PET-OMat-S+D3(BJ) (machine-learned potential) run on In2Ga5AlN8 (space group Cm), +3% biaxial strain in the (100) plane finished: energy relative to the unstrained cell = 22.84 meV/atom, mean in-plane stress, positive in tension = 9.441 GPa
PET-OMat-S (machine-learned potential) run on TiNb4CN4 (space group C2/m), +3% uniaxial strain parallel to [100] finished: energy relative to the unstrained cell = 7.812 meV/atom, uniaxial stress, positive in tension = 7.723 GPa
SevenNet-0 (machine-learned potential) run on ZrWC2 (space group P-6m2), +2.4% uniaxial strain parallel to [1-100] finished: energy relative to the unstrained cell = 4.736 meV/atom, uniaxial stress, positive in tension = 5.520 GPa
MACE-MPA-0 (machine-learned potential) run on CuGa2SiN4 (space group P-6m2), (0001) plane strained biaxially by +2.25%, remaining dimensions unchanged finished: energy relative to the unstrained cell = 15.69 meV/atom, mean in-plane stress, positive in tension = 9.969 GPa
SevenNet-l3i5 (machine-learned potential) run on HfZrTiN3 (space group P3m1), +1% uniaxial strain along [0001] finished: energy relative to the unstrained cell = 0.974 meV/atom, uniaxial stress, positive in tension = 2.791 GPa
DFT-PBEsol run on orthorhombic perovskite SrHfO3 (space group Pnma), +2.4% (001) biaxial strain (remark: doubtful) finished: energy relative to the unstrained cell = 13.30 meV/atom
MACE-MPA-0 (machine-learned potential) run on Ce2Al2GeSi (space group Imm2), -2% uniaxial strain along [001] finished: energy relative to the unstrained cell = 3.889 meV/atom, uniaxial stress, positive in tension = -2.862 GPa
bond-order (force field) run on CdZnTe2 (space group P-4m2), -1% uniaxial strain parallel to [100] finished: energy relative to the unstrained cell = 0.375 meV/atom, uniaxial stress, positive in tension = -0.395 GPa
DFT (LDA) run on trigonal Te, applied [1-100]–[11-20] shear of +1.5% finished: energy relative to the unstrained cell = 0.478 meV/atom, shear stress = 0.334 GPa
DFT-PBEsol run on SnO2, 2D sheet, uniaxially strained in-plane by +2%, normal to a shortest lattice vector finished: energy relative to the unstrained cell = 4.290 meV/atom, uniaxial stress, positive in tension = 2.401 N/m
DFT-PBEsol run on Sr3ZrHf2O9 (space group P4/mmm), -2.25% biaxial strain in the (110) plane finished: energy relative to the unstrained cell = 15.64 meV/atom, mean in-plane stress, positive in tension = -8.135 GPa
DFT-r2SCAN run on ScInN2 (space group P4/mmm), +2.4% uniaxial strain parallel to [110] finished: energy relative to the unstrained cell = 5.244 meV/atom, uniaxial stress, positive in tension = 5.607 GPa
DFT-PBE run on LaYAl2O6 (space group R32), -1% uniaxial strain parallel to [0001] finished: energy relative to the unstrained cell = 1.166 meV/atom, uniaxial stress, positive in tension = -3.340 GPa
PET-OMat-S (machine-learned potential) run on NbPtS4, 2D sheet, ε_biax = +4.8% in plane finished: energy relative to the unstrained cell = 32.40 meV/atom, mean in-plane stress, positive in tension = 2.926 N/m
MACE-MPA-0 (machine-learned potential) run on t-HfO2, -1% (001) biaxial strain finished: energy relative to the unstrained cell = 4.141 meV/atom, mean in-plane stress, positive in tension = -6.003 GPa
DFT-PBEsol run on B6O (space group R-3m), +0.8% uniaxial strain parallel to [1-100] finished: energy relative to the unstrained cell = 0.758 meV/atom, uniaxial stress, positive in tension = 4.407 GPa
DFT-PBE run on tetragonal GeO2, applied [100]–[001] shear of +6.75% finished: energy relative to the unstrained cell = 17.99 meV/atom, shear stress = 8.686 GPa
DFT-r2SCAN run on In2BSb3 (space group P-3m1), +2% (11-20) biaxial strain (remark: doubtful) finished: energy relative to the unstrained cell = 4.602 meV/atom
PBEsol+D3(BJ) run on MgI2 (space group R-3m), (0001) plane strained biaxially by +3%, remaining dimensions unchanged finished: energy relative to the unstrained cell = 11.83 meV/atom, mean in-plane stress, positive in tension = 1.847 GPa
MEAM (force field) run on fcc Pd, (001) plane strained biaxially by -3%, remaining dimensions unchanged finished: energy relative to the unstrained cell = 38.16 meV/atom, mean in-plane stress, positive in tension = -15.16 GPa
GFN1-xTB (tight binding) run on TiMoSe2S2 (space group P-6m2), -3% (0001) biaxial strain (remark: doubtful: it relaxed to a cell whose proportions differ from the given one's by over 8%) finished: energy relative to the unstrained cell = 16.24 meV/atom, mean in-plane stress, positive in tension = -4.932 GPa
GFN1-xTB (tight binding) run on beta-Ga2O3 (space group C2/m), +3% biaxial strain in the (001) plane finished: energy relative to the unstrained cell = 15.11 meV/atom, mean in-plane stress, positive in tension = 6.936 GPa
r²SCANh run on Ga2AsSb (space group P3m1), (0001) plane strained biaxially by +3%, remaining dimensions unchanged (remark: doubtful: it includes the strain energy of another functional's geometry) finished: energy relative to the unstrained cell = 41.33 meV/atom
PET-OMAD-S (machine-learned potential) run on InGa3N4 (space group P3m1), -0.5% (0001) biaxial strain finished: energy relative to the unstrained cell = 0.689 meV/atom, mean in-plane stress, positive in tension = -1.763 GPa